Calculated properties

1. metal-ferroelectric-metal stack of (001)-oriented Pca2_1 Hf0.5Zr0.5O2 and Si-terminated CoSi2(001) at zero bias, 12 cation planes thick, ordered alloy, fluorite-type CoSi2 strained to fit the film, abrupt single-domain model, polarization counted from cubic fluorite, at the interface that the polarization points away from: r2SCAN+rVV10 (remark: not checked against measurements; the electrode is strained by up to 5.1%) areal density of contacts from the film's Hf to the electrode's Si 11.4 per nm², shortest length of contacts from the film's Hf to the electrode's Si 3.21 Å, mean length of contacts from the film's Hf to the electrode's Si 3.32 Å